Calculations on the initial uptake of tetrakis(dimethylamido)zirconium after the inhibitor bis(dimethylamino)dimethylsilane (100 Pa; a full layer wherever it stays) on bare TiN(100) versus hydroxylated monoclinic ZrO2(-111), with 4.5 bridging OH per nm² (precursor gas at 10 Pa) with transition-state theory on rev-vdW-DF2//r2SCAN+rVV10 (no better than guessing on published processes) (remark: this method missed its lab check on sticking probabilities; first steps on ideal surfaces, not a film's selectivity; this approach missed its lab check on selectivity; uptake on TiN(100) is rough; uptake on ZrO2 may be too low) yield a log10 of the uptake rate on TiN(100) over that on ZrO2 (150 °C) of 56.0.